Calculated properties

We ran PBEsol ΔSCF on r2SCAN+rVV10 geometries on a surface Zn atom (bonded to 3 O, and to C of the adsorbate; 1.6 Å below the adsorbate-free surface's top heavy atom) beside intact adsorbed GaMe3 on clean amorphous InGaZnO₄ surface (at a coverage of 0.86/nm²) (remark: its lab check passed, but had no case like this; one small patch, and a learned potential made the glass; at best metastable, as a reacted form is lower) and found that its core-level Zn 2p3/2 binding-energy shift (relative to the substrate's own line) is 0.31 eV.
When PCl3 adsorbed on a-SiO₂ with an OH site density of 4.1 sites/nm² (1.45 nm² slab cell, gas phase at 10 Pa) is calculated with transition-state theory on ωB97M-V//r2SCAN+rVV10 (remark: not checked against measurements; one patch of a glass that a learned potential made; the slab has a lower form), the log10 of the equilibrium fractional coverage by the intact molecule, ignoring reactions (250 °C) is -6.2.